Relaxed structures from a DFT study of these cases:
- a Ga dangling bond (backed by three N) with added F near the interface of Si3N4 on GaN(1-100)
- a Ga dangling bond (backed by three N) near the interface of Si3N4 on GaN(1-100)

They can include metastable forms and reference structures, such as a clean host or a free molecule. Learned potentials proposed many of the starting structures, and made any amorphous part.

A periodic cell (FGa80H18N150Si50, net moment 1 μB), relaxed in HSE06:
299
Lattice="12.7344 0 0 0 10.3688 0 -0.7444 -0.0573 24.4299" pbc="T T T"
Ga 4.68 2.422 0.447
Ga 7.782 2.598 0.449
Ga 10.931 2.441 0.52
N 4.555 4.47 0.528
N 1.422 9.608 0.617
Ga 1.459 2.528 0.656
N 10.819 4.459 0.747
N 1.289 4.577 0.696
N 7.686 4.611 0.7
N 10.836 9.692 0.687
Ga 1.275 7.687 0.912
Ga 10.832 7.728 0.928
Ga 4.547 7.753 0.93
N 4.731 9.692 0.852
Ga 7.712 7.716 0.953
N 7.766 9.655 0.97
N 12.532 1.92 1.543
N 9.332 1.954 1.541
Ga 12.531 10.334 1.512
N 3.092 1.93 1.591
N 6.25 1.996 1.575
Ga 2.949 5.138 1.57
Ga 3.026 10.338 1.631
Ga 9.349 0.016 1.731
Ga 6.099 5.13 1.684
Ga 9.273 5.141 1.738
Ga 12.434 5.146 1.684
Ga 6.22 0.059 1.783
N 2.909 7.087 1.759
N 6.102 7.065 1.827
N 12.412 7.102 1.846
N 9.277 7.079 1.872
Ga 12.507 2.546 3.417
Ga 3.015 2.565 3.431
Ga 6.184 2.582 3.448
Ga 9.334 2.561 3.443
N 2.969 4.519 3.432
N 12.51 9.708 3.41
N 6.12 4.52 3.515
N 9.297 4.501 3.546
N 12.476 4.497 3.496
N 2.977 9.692 3.468
N 9.348 9.722 3.547
Ga 2.932 7.73 3.578
Ga 12.47 7.749 3.621
Ga 6.138 7.756 3.599
Ga 9.307 7.759 3.638
N 6.168 9.72 3.576
N 1.39 1.907 4.314
Ga 1.362 10.343 4.345
Ga 4.552 -0.001 4.415
N 4.588 1.945 4.394
N 7.755 1.941 4.414
N 10.932 1.934 4.391
Ga 1.361 5.115 4.395
Ga 4.523 5.157 4.432
Ga 10.955 10.354 4.419
Ga 7.759 -0.008 4.47
Ga 10.903 5.145 4.463
Ga 7.713 5.162 4.464
N 1.351 7.089 4.506
N 4.535 7.111 4.483
N 7.71 7.114 4.526
N 10.888 7.102 4.526
Ga 1.33 2.441 6.19
N 1.322 4.354 6.166
N 1.335 9.787 6.207
Ga 4.591 2.527 6.251
Ga 7.753 2.582 6.271
Ga 10.926 2.57 6.261
N 4.54 4.516 6.28
N 7.713 4.526 6.295
N 10.91 4.516 6.298
Ga 1.303 7.825 6.295
Ga 4.652 7.824 6.259
Ga 7.732 7.755 6.343
Ga 10.871 7.756 6.336
N 7.752 9.711 6.285
N 10.926 9.711 6.255
N 4.578 9.782 6.25
Ga 6.169 0.009 7.181
Ga 9.347 -0.017 7.179
N 2.968 1.947 7.191
N 9.339 1.936 7.199
N 12.502 1.906 7.205
N 6.167 1.957 7.223
Ga 2.901 4.674 7.24
Ga 9.315 5.147 7.23
Ga -0.18 5.153 7.184
Ga 6.132 5.163 7.236
N 6.139 7.117 7.246
N 12.452 7.136 7.197
N 3.02 7.73 7.191
Ga 2.946 10.334 7.184
Ga 12.501 10.336 7.204
N 9.294 7.099 7.255
F 1.831 6.073 7.832
N -0.199 4.498 9.031
Ga -0.24 7.719 9.049
N -0.187 9.679 9.035
N 6.157 9.719 8.981
N 9.345 9.685 8.988
Ga -0.194 2.55 9.057
Ga 2.994 2.468 9.113
Ga 6.173 2.599 9.085
Ga 9.35 2.559 9.059
N 3.034 4.384 9.148
N 6.157 4.542 9.07
N 9.299 4.506 9.07
Ga 9.286 7.729 9.086
Ga 2.938 7.844 9.117
Ga 6.127 7.764 9.083
N 2.959 9.802 9.063
Ga 4.595 0.029 9.907
Ga 7.761 -0.018 9.883
Ga 1.41 5.148 9.947
Ga 10.934 10.293 9.92
N 1.389 1.899 10.027
N 7.769 1.947 10.007
N 10.948 1.881 9.979
Ga 10.924 5.096 9.951
Ga 4.584 5.153 10.033
N 1.35 7.134 10.011
N 4.518 7.12 9.983
N 7.691 7.11 10.047
N 10.889 7.05 9.95
Ga 1.368 10.329 10.033
N 4.6 1.966 10.052
Ga 7.721 5.159 10.054
N 7.76 9.686 11.648
N 10.949 9.591 11.7
N 4.62 9.763 11.67
Ga 10.977 2.464 11.836
N 10.906 4.405 11.759
N 1.407 4.482 11.793
Ga 10.834 7.646 11.774
Ga 1.286 7.749 11.802
Ga 4.486 7.809 11.801
Ga 1.454 2.54 11.858
Ga 7.804 2.596 11.871
Ga 4.578 2.675 11.905
N 7.663 4.549 11.915
N 4.621 4.622 11.906
Ga 7.654 7.763 11.908
N 1.429 9.703 11.893
Ga 6.23 0.045 12.562
Ga 9.361 10.149 12.629
N 6.186 1.966 12.672
Ga -0.232 4.971 12.716
N -0.311 6.968 12.662
N 2.858 7.104 12.729
N 9.386 1.739 12.799
N -0.099 1.859 12.77
Ga 9.338 4.962 12.795
Ga 2.943 5.169 12.776
N 9.271 6.944 12.778
Ga -0.235 10.255 12.773
Ga 3.139 10.335 12.786
N 6.005 7.369 12.948
N 3.037 1.933 12.994
Ga 6.127 5.301 13.058
H 6.187 2.139 13.677
Si 2.674 7.984 14.249
N 3.844 9.169 14.162
N 8.962 9.199 14.21
H 11.955 9.875 14.159
Si -0.305 7.428 14.325
N 9.3 3.885 14.378
N -0.31 4.054 14.36
N 3.17 4.351 14.427
Si 5.456 8.555 14.367
N 6.374 9.968 14.386
Si 9.584 2.196 14.517
Si -0.107 2.394 14.472
Si 9.276 7.544 14.455
N 1.059 8.45 14.633
Si 2.91 2.669 14.662
N 6.019 4.999 15.005
N 10.874 7.517 14.988
N 11.167 1.786 15.135
Si 7.882 10.042 15.194
N 1.399 2.154 15.406
N 0.28 6.295 15.446
Si 4.475 4.427 15.537
N 8.418 6.321 15.498
H 11.174 0.867 15.559
N 8.587 1.23 15.632
N 2.876 7.149 15.708
N 4.267 2.66 15.819
N 5.576 7.578 15.765
Si 9.175 4.684 15.862
Si -0.368 4.829 15.861
Si 6.757 6.306 16.042
H 10.927 7.275 15.969
Si 1.275 7.449 16.111
H 7.321 3.524 16.472
N 10.77 4.855 16.522
N 7.701 9.043 16.552
Si 4.197 7.12 16.705
H 6.728 8.786 16.682
N 2.218 0.115 16.913
N 8.25 3.559 16.887
N 4.265 5.377 16.997
Si 1.611 1.761 17.148
H 1.569 4.87 17.131
N 0.631 4.5 17.245
Si 8.648 1.883 17.298
Si 4.412 2.247 17.482
N 0.793 8.027 17.585
H 9.905 9.785 17.606
N 6.608 6.261 17.902
Si 1.031 9.727 17.871
N 4.772 0.609 18.04
Si 8.527 9.472 17.959
N 12.037 9.949 17.952
N 2.837 2.527 18.148
Si 10.86 5.341 18.132
N 3.841 8.106 18.09
Si 3.422 9.849 18.111
N 5.615 3.294 18.243
N 7.73 0.672 18.303
N 0.23 1.998 18.279
N 10.093 2.114 18.284
Si 5.37 5.094 18.259
N 10.903 7.034 18.316
Si 12.076 8.215 18.476
Si 11.493 1.049 18.714
Si 0.361 3.697 18.732
H 2.335 6.19 18.86
Si 6.203 0.282 19.027
N 9.33 5.133 18.979
N 8.457 8.078 18.968
N 11.567 4.217 19.248
Si 6.853 7.513 19.273
N 2.085 9.852 19.251
Si 9.953 3.518 19.413
Si 9.531 6.84 19.394
Si 3.416 7.001 19.415
N 6.039 9.012 19.401
N 4.762 5.858 19.714
Si 5.787 2.774 19.909
Si 2.749 2.892 19.866
N 1.56 4.175 19.921
H 7.5 4.354 19.897
N -0.154 8.37 20.085
H 5.339 8.936 20.133
N 11.04 0.46 20.366
N 6.013 1.18 20.511
N 4.305 3.271 20.505
Si 1.476 8.926 20.525
N 6.947 3.846 20.59
N 2.81 7.828 20.815
N 9.438 2.83 20.932
N 2.101 1.818 21.004
H 12.057 3.354 20.957
N 9.967 6.886 21.013
N 6.875 7.231 21
Si 4.772 4.802 21.114
H 10.675 6.179 21.224
Si 11.865 9.509 21.17
H 6.966 6.271 21.29
H 2.75 1.139 21.373
Si 1.742 4.979 21.469
Si 10.608 1.709 21.557
N -0.651 2.538 21.558
N 0.685 9.777 21.813
Si 8.014 3.235 21.878
N 3.343 5.22 21.88
Si 0.942 2.32 22.151
Si 5.88 1.013 22.298
N 1.153 6.385 22.364
Si 9.77 7.827 22.387
Si 6.929 8.269 22.437
H 11.556 3.909 22.473
Si 2.612 7.443 22.502
N 10.965 9.059 22.53
N 8.504 9.033 22.644
N 1.203 3.916 22.663
N 5.571 4.852 22.686
N 5.735 9.591 22.669
N 7.108 2.108 22.908
N 8.439 4.603 22.857
N 11.444 4.851 22.865
N 2.681 9.179 23.106
N 10.122 1.321 23.193
N 4.424 1.254 23.303
Si 0.322 5.194 23.429
Si 4.066 5.295 23.433
Si 9.821 10.02 23.382
Si 1.209 10.077 23.385
Si 6.986 5.335 23.522
Si 4.178 9.921 23.529
N 1.012 1.386 23.561
Si 9.942 5.159 23.579
N 6.886 7.031 23.64
N 9.879 6.821 23.733
N 3.733 6.924 23.684
H 0.004 6.817 24.084
H 6.964 9.852 24.415

A periodic cell (FGa80H18N150Si50, net moment 1 μB), relaxed in HSE06:
299
Lattice="12.7344 0 0 0 10.3688 0 -0.7444 -0.0573 24.4299" pbc="T T T"
Ga 4.679 2.428 0.436
Ga 7.783 2.599 0.44
Ga 10.931 2.447 0.518
N 4.555 4.478 0.509
Ga 1.455 2.539 0.647
N 1.415 9.62 0.61
N 10.817 4.464 0.736
N 1.277 4.59 0.68
N 7.701 4.614 0.675
N 10.833 9.7 0.685
N 4.727 9.701 0.847
Ga 1.264 7.699 0.891
Ga 7.71 7.722 0.95
Ga 10.82 7.736 0.918
Ga 4.547 7.761 0.915
N 7.766 9.66 0.968
N 12.535 1.933 1.547
N 9.332 1.96 1.539
Ga 2.942 5.151 1.535
Ga 12.529 10.348 1.507
N 3.086 1.944 1.581
N 6.25 1.996 1.56
Ga 6.116 5.141 1.638
Ga 3.022 10.352 1.623
Ga 9.347 0.022 1.731
Ga 9.272 5.146 1.733
Ga 12.424 5.158 1.668
N 2.902 7.1 1.729
Ga 6.218 0.062 1.778
N 6.098 7.074 1.817
N 12.401 7.115 1.829
N 9.273 7.085 1.872
Ga 3.018 2.579 3.423
Ga 6.183 2.576 3.433
Ga 9.331 2.568 3.442
Ga 12.508 2.554 3.425
N 2.954 4.535 3.393
N 6.163 4.514 3.442
N 12.513 9.74 3.41
N 9.3 4.508 3.543
N 12.465 4.505 3.488
Ga 2.924 7.755 3.544
N 2.963 9.717 3.459
N 9.347 9.727 3.548
Ga 6.131 7.767 3.597
Ga 9.297 7.763 3.642
Ga 12.454 7.781 3.594
N 6.165 9.726 3.571
Ga 1.337 5.161 4.333
Ga 4.574 5.17 4.297
Ga 1.364 0.015 4.358
Ga 4.547 -0.004 4.416
Ga 10.951 -0.007 4.42
N 4.585 1.936 4.377
N 7.753 1.945 4.408
N 10.93 1.942 4.391
N 1.396 1.966 4.359
N 1.329 7.119 4.446
Ga 7.755 -0.003 4.469
Ga 7.709 5.162 4.463
Ga 10.896 5.158 4.459
N 4.518 7.127 4.457
N 7.701 7.114 4.523
N 10.891 7.114 4.526
N 4.589 4.502 6.08
Ga 1.389 2.567 6.238
Ga 4.571 2.572 6.229
N 1.364 4.531 6.218
Ga 1.294 7.828 6.249
N 1.349 9.771 6.207
Ga 7.739 2.582 6.271
Ga 10.926 2.57 6.259
N 7.703 4.527 6.296
N 10.911 4.52 6.294
Ga 4.55 7.807 6.281
Ga 7.703 7.75 6.345
Ga 10.883 7.751 6.341
N 7.744 9.71 6.281
N 10.941 9.712 6.259
N 4.545 9.751 6.25
Ga 2.991 5.337 6.759
N 2.884 7.239 7.099
Ga -0.214 -0.008 7.189
Ga 6.147 -0.001 7.17
N -0.2 1.946 7.189
N 9.34 1.93 7.192
N 2.976 1.962 7.203
N 6.146 1.954 7.208
Ga 9.296 5.144 7.228
Ga -0.221 5.158 7.2
Ga 6.078 5.155 7.244
N 6.104 7.121 7.237
N 9.292 7.098 7.246
N 12.494 7.11 7.205
Ga 2.944 10.35 7.176
Ga 9.342 10.344 7.174
F 4.058 5.469 8.248
N -0.211 4.487 9.034
Ga -0.246 7.725 9.037
Ga 2.975 7.708 9.015
N -0.187 9.676 9.016
N 2.964 9.689 9.003
N 6.159 9.706 8.972
N 9.346 9.676 8.981
Ga -0.187 2.529 9.062
Ga 2.987 2.469 9.092
Ga 9.348 2.546 9.055
Ga 6.173 2.575 9.085
N 6.192 4.503 9.109
N 9.309 4.493 9.064
Ga 6.125 7.746 9.087
Ga 9.282 7.721 9.082
N 2.932 4.29 9.662
Ga 4.581 -0.015 9.887
N 10.894 7.042 9.941
N 1.354 7.084 9.938
Ga 7.758 10.335 9.88
Ga 10.933 10.285 9.91
N 1.392 1.853 10.023
N 4.587 1.932 10.037
N 7.776 1.925 10.006
N 10.951 1.872 9.974
Ga 10.907 5.088 9.959
N 4.542 7.138 10.05
N 7.699 7.093 10.046
Ga 1.393 10.279 10.002
Ga 1.295 5.144 10.059
Ga 7.736 5.138 10.062
Ga 4.651 5.163 10.152
N 7.759 9.668 11.646
N 10.945 9.579 11.687
N 4.617 9.771 11.67
Ga 10.977 2.446 11.838
N 10.903 4.39 11.763
Ga 10.832 7.637 11.767
Ga 1.305 7.719 11.762
Ga 4.489 7.825 11.828
Ga 1.452 2.508 11.861
Ga 4.581 2.65 11.901
Ga 7.806 2.584 11.868
N 1.37 4.455 11.872
N 7.675 4.536 11.929
Ga 7.652 7.747 11.907
N 1.435 9.67 11.867
N 4.657 4.596 12.004
Ga 6.233 0.033 12.56
N -0.304 6.958 12.643
Ga 9.36 10.136 12.625
N 6.192 1.949 12.666
N 2.852 7.084 12.724
N 9.388 1.725 12.799
N -0.101 1.832 12.774
Ga 9.339 4.948 12.805
Ga -0.263 4.956 12.761
Ga 2.947 5.15 12.804
N 9.275 6.933 12.776
Ga -0.232 10.229 12.752
Ga 3.14 10.326 12.785
N 3.033 1.921 13
N 6.014 7.361 12.968
Ga 6.148 5.285 13.104
H 6.191 2.129 13.67
H 11.952 9.832 14.133
Si 2.672 7.97 14.244
N 3.848 9.149 14.153
N 8.966 9.191 14.212
Si -0.299 7.423 14.31
N 9.305 3.869 14.386
N -0.338 4.023 14.383
Si 5.464 8.542 14.372
N 6.374 9.96 14.387
Si 9.584 2.179 14.519
Si -0.113 2.366 14.479
N 3.153 4.344 14.46
Si 9.278 7.535 14.453
N 1.061 8.442 14.63
Si 2.906 2.659 14.67
N 6.026 4.985 15.04
N 10.88 7.502 14.976
N 11.164 1.749 15.136
Si 7.881 10.033 15.193
N 1.395 2.139 15.41
N 0.284 6.279 15.426
H 11.163 0.824 15.547
N 8.42 6.312 15.498
N 8.582 1.222 15.633
Si 4.472 4.416 15.554
N 2.875 7.139 15.705
N 4.269 2.645 15.821
N 5.576 7.57 15.774
Si 9.175 4.674 15.867
Si -0.371 4.82 15.868
H 10.937 7.253 15.955
Si 6.762 6.302 16.056
Si 1.272 7.435 16.105
H 7.318 3.524 16.488
N 10.769 4.854 16.529
N 7.701 9.034 16.551
Si 4.193 7.112 16.706
H 6.726 8.784 16.685
N 2.22 0.106 16.908
N 8.251 3.552 16.895
N 4.256 5.372 17.008
H 1.573 4.862 17.128
Si 1.611 1.75 17.15
N 0.632 4.502 17.248
Si 8.647 1.875 17.298
Si 4.413 2.238 17.483
N 0.787 8.017 17.577
H 9.904 9.777 17.604
N 6.612 6.254 17.909
Si 1.03 9.716 17.862
N 12.038 9.944 17.948
N 4.772 0.601 18.041
Si 8.526 9.466 17.957
N 2.837 2.519 18.147
Si 10.859 5.34 18.136
N 3.837 8.1 18.089
Si 3.421 9.843 18.109
N 5.616 3.289 18.239
N 7.73 0.664 18.303
N 0.23 1.994 18.279
N 10.094 2.108 18.281
Si 5.371 5.09 18.261
N 10.9 7.033 18.315
Si 12.074 8.211 18.474
Si 11.494 1.044 18.71
Si 0.361 3.694 18.731
H 2.331 6.187 18.87
Si 6.203 0.276 19.026
N 9.33 5.131 18.983
N 8.454 8.075 18.969
N 11.567 4.213 19.247
N 2.08 9.848 19.244
Si 6.851 7.509 19.275
Si 9.952 3.513 19.407
Si 9.529 6.839 19.394
Si 3.416 6.999 19.416
N 6.035 9.006 19.4
N 4.766 5.858 19.714
Si 5.79 2.769 19.904
Si 2.75 2.888 19.864
N 1.561 4.17 19.918
H 7.5 4.353 19.889
N -0.155 8.367 20.082
H 5.332 8.931 20.129
N 11.04 0.457 20.363
N 6.015 1.177 20.508
N 4.307 3.267 20.5
Si 1.473 8.927 20.52
N 6.948 3.844 20.582
N 2.813 7.834 20.812
N 9.437 2.823 20.925
H 12.053 3.355 20.947
N 2.104 1.817 21.006
N 9.971 6.893 21.01
N 6.876 7.232 21.001
Si 4.774 4.797 21.107
H 10.68 6.189 21.223
Si 11.863 9.506 21.167
H 6.949 6.271 21.293
H 2.761 1.155 21.39
N -0.653 2.54 21.548
Si 1.743 4.98 21.463
Si 10.608 1.708 21.552
N 0.683 9.778 21.808
Si 8.014 3.235 21.869
N 3.344 5.212 21.872
Si 0.939 2.325 22.144
Si 5.88 1.015 22.292
N 1.157 6.389 22.357
Si 9.766 7.834 22.383
Si 6.928 8.273 22.435
H 11.551 3.918 22.456
Si 2.611 7.454 22.498
N 10.964 9.062 22.53
N 8.502 9.04 22.64
N 1.197 3.921 22.656
N 5.576 4.858 22.674
N 5.733 9.595 22.667
N 8.443 4.608 22.837
N 11.439 4.86 22.849
N 7.109 2.109 22.902
N 2.676 9.185 23.105
N 10.125 1.326 23.191
N 4.42 1.26 23.292
Si 0.315 5.202 23.414
Si 4.071 5.302 23.418
Si 9.82 10.026 23.38
Si 1.204 10.085 23.379
Si 6.995 5.341 23.504
Si 4.175 9.928 23.523
N 1.005 1.393 23.555
Si 9.939 5.164 23.566
N 6.887 7.036 23.637
N 9.869 6.825 23.727
N 3.742 6.933 23.667
H -0.011 6.831 24.063
H 6.966 9.859 24.413

A periodic cell (FGa80H18N150Si50, charge -1), relaxed in HSE06:
299
Lattice="12.7344 0 0 0 10.3688 0 -0.7444 -0.0573 24.4299" pbc="T T T"
Ga 7.786 2.593 0.447
Ga 4.684 2.42 0.45
Ga 10.94 2.439 0.526
N 4.563 4.47 0.516
N 1.427 9.609 0.611
Ga 1.465 2.529 0.66
N 10.824 4.457 0.737
N 1.292 4.579 0.688
N 7.692 4.609 0.691
N 10.843 9.692 0.685
N 4.737 9.691 0.847
Ga 1.278 7.688 0.91
Ga 10.833 7.727 0.927
Ga 4.555 7.751 0.926
Ga 7.713 7.712 0.962
N 7.769 9.65 0.971
N 9.335 1.948 1.529
N 12.542 1.921 1.545
Ga 12.541 10.338 1.522
N 3.097 1.932 1.588
N 6.257 1.988 1.565
Ga 2.958 5.135 1.566
Ga 3.033 10.343 1.638
Ga 9.353 0.01 1.733
Ga 6.105 5.126 1.684
Ga 9.278 5.136 1.737
Ga 12.437 5.145 1.682
N 2.916 7.087 1.74
Ga 6.223 0.051 1.791
N 6.103 7.062 1.831
N 12.412 7.105 1.837
N 9.282 7.075 1.872
Ga 12.526 2.538 3.438
Ga 3.02 2.556 3.446
Ga 6.186 2.567 3.446
Ga 9.337 2.553 3.437
N 2.979 4.512 3.412
N 12.524 9.721 3.414
N 6.131 4.506 3.502
N 9.304 4.493 3.539
N 12.484 4.491 3.485
N 2.982 9.701 3.465
N 9.354 9.708 3.543
Ga 2.943 7.74 3.562
Ga 6.129 7.744 3.62
Ga 9.313 7.745 3.647
Ga 12.474 7.765 3.613
N 6.171 9.707 3.576
N 1.402 1.926 4.354
N 4.605 1.924 4.384
N 7.763 1.927 4.402
N 10.927 1.921 4.367
Ga 4.531 5.141 4.431
Ga 1.371 5.161 4.357
Ga 1.378 10.345 4.387
Ga 4.558 10.343 4.441
Ga 10.96 10.342 4.422
Ga 7.718 5.147 4.463
Ga 10.916 5.13 4.461
N 1.353 7.118 4.451
N 4.524 7.096 4.484
N 7.713 7.098 4.524
N 10.903 7.087 4.523
Ga 7.764 10.347 4.47
Ga 4.591 2.547 6.248
Ga 10.924 2.532 6.246
N 1.383 4.563 6.152
N 1.377 9.675 6.22
N 10.936 9.668 6.248
Ga 1.392 2.557 6.263
Ga 7.753 2.561 6.268
N 4.557 4.507 6.267
N 7.725 4.509 6.288
N 10.91 4.49 6.29
Ga 1.365 7.718 6.295
Ga 4.545 7.73 6.316
Ga 7.723 7.739 6.344
Ga 10.906 7.719 6.341
N 4.566 9.676 6.254
N 7.755 9.694 6.28
N 12.469 1.846 7.139
N 3.051 1.856 7.136
N 6.175 1.933 7.206
N 9.335 1.916 7.192
Ga -0.203 5.115 7.203
Ga 2.956 5.132 7.214
Ga 6.136 5.146 7.227
Ga 9.318 5.129 7.229
N 2.954 7.097 7.219
N 6.131 7.102 7.248
N 9.305 7.084 7.249
N 12.508 7.082 7.216
Ga -0.204 10.3 7.179
Ga 2.966 10.312 7.167
Ga 6.151 10.348 7.163
Ga 9.356 10.332 7.17
F 1.396 3.314 8.117
Ga -0.171 2.542 9.036
Ga 2.974 2.58 9.024
Ga -0.245 7.703 9.046
Ga 2.958 7.732 9.049
N -0.182 9.659 9.026
N 2.965 9.687 9.01
N 6.156 9.728 8.976
N 9.344 9.684 8.984
Ga 9.354 2.549 9.05
Ga 6.163 2.589 9.066
N 6.162 4.532 9.067
N 9.279 4.498 9.07
N 12.431 4.548 9.088
N 3.075 4.589 9.109
Ga 9.282 7.733 9.078
Ga 6.137 7.775 9.076
Ga 4.56 0.029 9.868
Ga 7.758 -0.013 9.873
Ga 1.38 5.111 9.949
Ga 10.945 10.288 9.906
N 7.766 1.946 10.001
N 10.947 1.871 9.975
N 4.566 1.985 10.014
Ga 10.87 5.122 9.978
Ga 4.615 5.2 10.04
Ga 7.712 5.154 10.044
N 1.353 7.084 9.952
N 4.555 7.149 9.999
N 7.695 7.108 10.044
N 10.871 7.072 9.957
Ga 1.401 10.295 10.005
N 1.431 1.843 10.072
N 7.759 9.687 11.643
N 4.614 9.785 11.65
N 10.947 9.595 11.698
Ga 10.976 2.457 11.823
N 10.884 4.401 11.777
N 1.406 4.456 11.793
Ga 1.298 7.717 11.754
Ga 10.831 7.656 11.773
Ga 4.488 7.831 11.791
Ga 1.46 2.503 11.854
Ga 7.799 2.598 11.857
Ga 4.569 2.667 11.868
N 4.627 4.617 11.906
N 7.659 4.552 11.916
Ga 7.652 7.764 11.896
N 1.433 9.665 11.877
Ga 6.225 0.05 12.545
N -0.304 6.957 12.643
Ga 9.359 10.152 12.622
N 6.178 1.969 12.653
Ga -0.236 4.954 12.705
N 2.859 7.092 12.711
N 9.38 1.74 12.799
N -0.103 1.847 12.775
Ga 9.328 4.96 12.802
Ga 2.946 5.155 12.759
N 9.266 6.946 12.777
Ga -0.226 10.243 12.754
Ga 3.133 10.33 12.77
N 6.005 7.374 12.946
N 3.043 1.924 13.003
Ga 6.123 5.298 13.05
H 6.17 2.148 13.656
N 3.846 9.159 14.144
H 11.967 9.867 14.146
Si 2.674 7.975 14.228
N 8.969 9.205 14.213
Si -0.298 7.42 14.305
N 9.291 3.884 14.386
N -0.313 4.047 14.36
N 3.169 4.349 14.423
Si 9.278 7.547 14.448
Si 5.459 8.551 14.353
N 6.373 9.969 14.374
Si 9.58 2.196 14.513
Si -0.111 2.386 14.467
N 1.061 8.444 14.623
Si 2.912 2.665 14.654
N 6.019 5 15.004
N 10.88 7.508 14.97
N 11.162 1.783 15.139
Si 7.878 10.044 15.186
N 1.399 2.154 15.406
N 0.281 6.293 15.438
H 11.166 0.855 15.541
Si 4.474 4.428 15.531
N 8.421 6.325 15.502
N 8.581 1.232 15.632
N 2.877 7.149 15.696
N 4.268 2.661 15.818
N 5.578 7.581 15.761
Si 9.174 4.686 15.865
Si -0.367 4.827 15.854
Si 6.758 6.308 16.036
H 10.938 7.27 15.952
Si 1.276 7.45 16.098
H 7.322 3.527 16.484
N 10.772 4.856 16.522
N 7.694 9.05 16.548
Si 4.197 7.122 16.694
H 6.723 8.783 16.673
N 2.223 0.116 16.908
N 8.252 3.561 16.898
N 4.264 5.38 16.993
Si 1.613 1.762 17.141
H 1.569 4.872 17.124
N 0.632 4.504 17.242
Si 8.65 1.883 17.295
Si 4.414 2.249 17.477
N 0.795 8.028 17.575
H 9.904 9.783 17.599
N 6.609 6.262 17.9
Si 1.035 9.726 17.864
N 12.041 9.95 17.948
N 4.775 0.609 18.035
Si 8.525 9.472 17.951
N 2.839 2.526 18.146
Si 10.865 5.342 18.129
N 3.842 8.107 18.082
Si 3.425 9.85 18.105
N 5.616 3.296 18.239
N 7.734 0.672 18.304
N 0.234 1.999 18.277
N 10.097 2.113 18.282
Si 5.371 5.097 18.253
N 10.908 7.036 18.314
Si 12.082 8.216 18.471
Si 11.498 1.05 18.711
Si 0.366 3.699 18.728
H 2.336 6.194 18.857
Si 6.205 0.282 19.023
N 9.336 5.135 18.978
N 8.458 8.078 18.961
N 11.571 4.218 19.245
N 2.088 9.853 19.244
Si 6.855 7.512 19.271
Si 9.958 3.519 19.409
Si 9.535 6.842 19.39
Si 3.419 7.004 19.409
N 6.04 9.011 19.399
N 4.764 5.86 19.709
Si 5.792 2.775 19.903
Si 2.753 2.893 19.863
N 1.565 4.177 19.916
H 7.506 4.352 19.887
N -0.147 8.371 20.08
H 5.349 8.939 20.139
N 11.045 0.459 20.362
N 6.013 1.18 20.505
N 4.31 3.273 20.5
Si 1.481 8.93 20.522
N 6.955 3.844 20.581
N 2.817 7.832 20.81
N 9.444 2.83 20.929
N 2.111 1.822 21.007
H 12.06 3.358 20.955
N 9.97 6.89 21.009
N 6.879 7.233 20.998
Si 4.775 4.804 21.109
H 10.674 6.18 21.223
Si 11.87 9.508 21.167
H 6.963 6.273 21.29
H 2.775 1.17 21.398
N -0.645 2.537 21.548
Si 1.745 4.983 21.467
Si 10.613 1.708 21.554
N 0.69 9.778 21.81
Si 8.018 3.236 21.873
N 3.347 5.215 21.877
Si 0.946 2.325 22.15
Si 5.883 1.014 22.294
N 1.162 6.391 22.36
Si 9.773 7.829 22.385
Si 6.935 8.27 22.44
H 11.56 3.917 22.466
Si 2.62 7.45 22.5
N 10.97 9.059 22.526
N 8.509 9.035 22.642
N 1.201 3.923 22.657
N 5.579 4.856 22.675
N 5.74 9.592 22.665
N 8.443 4.606 22.848
N 7.112 2.109 22.9
N 11.447 4.86 22.854
N 2.685 9.183 23.099
N 10.13 1.32 23.188
N 4.426 1.256 23.294
Si 0.324 5.203 23.428
Si 4.075 5.297 23.428
Si 9.829 10.021 23.384
Si 1.214 10.081 23.384
Si 6.992 5.335 23.519
Si 4.183 9.923 23.528
N 1.015 1.39 23.557
Si 9.946 5.16 23.574
N 6.891 7.032 23.642
N 9.88 6.822 23.729
N 3.748 6.93 23.672
H 0.001 6.809 24.083
H 6.967 9.849 24.418
